| crystal | symmetry | theory | result |
|---|---|---|---|
| Hf2SnP | P63/mmc | r²SCAN | imaginary part of the dielectric constant due to interband transitions at 0.5 eV 36; imaginary part of the dielectric constant due to interband transitions at 0.75 eV 34; imaginary part of the dielectric constant due to interband transitions at 1 eV 26; imaginary part of the dielectric constant due to interband transitions at 1.25 eV 23; imaginary part of the dielectric constant due to interband transitions at 1.5 eV 22; imaginary part of the dielectric constant due to interband transitions at 2 eV 19 |
| Sc2Ba2Si2O | #139 | r2SCAN+rVV10 | imaginary part of the dielectric constant due to interband transitions at 0.5 eV 19; imaginary part of the dielectric constant due to interband transitions at 0.75 eV 19; imaginary part of the dielectric constant due to interband transitions at 1 eV 14; imaginary part of the dielectric constant due to interband transitions at 1.25 eV 12; imaginary part of the dielectric constant due to interband transitions at 1.5 eV 15; imaginary part of the dielectric constant due to interband transitions at 2 eV 9.6 |
| In2RuLa8 | #12 | r²SCAN | imaginary part of the dielectric constant due to interband transitions at 3 eV 13; imaginary part of the dielectric constant due to interband transitions at 5 eV 5.8 |
| ZnNi4Si | #12 | r²SCAN | imaginary part of the dielectric constant due to interband transitions at 0.5 eV 70; imaginary part of the dielectric constant due to interband transitions at 0.75 eV 38; imaginary part of the dielectric constant due to interband transitions at 1 eV 31; imaginary part of the dielectric constant due to interband transitions at 1.25 eV 24; imaginary part of the dielectric constant due to interband transitions at 1.5 eV 18; imaginary part of the dielectric constant due to interband transitions at 2 eV 12 |
| Mg6LaSi2 | #123 | r²SCAN | imaginary part of the dielectric constant due to interband transitions at 3 eV 12; imaginary part of the dielectric constant due to interband transitions at 5 eV 3.2 |
| Hg3YCs2F12 | #166 | r²SCAN | imaginary part of the dielectric constant due to interband transitions at 0.5 eV 1.5; imaginary part of the dielectric constant due to interband transitions at 0.75 eV 3.3; imaginary part of the dielectric constant due to interband transitions at 1 eV 0.28; imaginary part of the dielectric constant due to interband transitions at 1.25 eV 0.05; imaginary part of the dielectric constant due to interband transitions at 1.5 eV 0.01; imaginary part of the dielectric constant due to interband transitions at 2 eV 0.11 |
| CoCr3Ti2 | #166 | r²SCAN | imaginary part of the dielectric constant due to interband transitions at 0.5 eV 52; imaginary part of the dielectric constant due to interband transitions at 0.75 eV 47; imaginary part of the dielectric constant due to interband transitions at 1 eV 50; imaginary part of the dielectric constant due to interband transitions at 1.25 eV 41; imaginary part of the dielectric constant due to interband transitions at 1.5 eV 38; imaginary part of the dielectric constant due to interband transitions at 2 eV 32 |
| AuPd4Nb5 | #123 | r²SCAN | imaginary part of the dielectric constant due to interband transitions at 3 eV 15; imaginary part of the dielectric constant due to interband transitions at 5 eV 10 |
| ReYbBa2O6 | #225 | r²SCAN | imaginary part of the dielectric constant due to interband transitions at 3 eV 0.22; imaginary part of the dielectric constant due to interband transitions at 5 eV 3.7 |
| InCo4Sc5 | #123 | r²SCAN | imaginary part of the dielectric constant due to interband transitions at 0.5 eV 30; imaginary part of the dielectric constant due to interband transitions at 0.75 eV 31; imaginary part of the dielectric constant due to interband transitions at 1 eV 20; imaginary part of the dielectric constant due to interband transitions at 1.25 eV 16; imaginary part of the dielectric constant due to interband transitions at 1.5 eV 17; imaginary part of the dielectric constant due to interband transitions at 2 eV 15 |
| La4Pt5Au2 | P2/m | r²SCAN | imaginary part of the dielectric constant due to interband transitions at 3 eV 12; imaginary part of the dielectric constant due to interband transitions at 5 eV 9.5 |
| PaH2Te | #59 | r²SCAN | imaginary part of the dielectric constant due to interband transitions at 0.5 eV 10; imaginary part of the dielectric constant due to interband transitions at 0.75 eV 7.6; imaginary part of the dielectric constant due to interband transitions at 1 eV 5.4; imaginary part of the dielectric constant due to interband transitions at 1.25 eV 3.0; imaginary part of the dielectric constant due to interband transitions at 1.5 eV 2.7; imaginary part of the dielectric constant due to interband transitions at 2 eV 4.1 |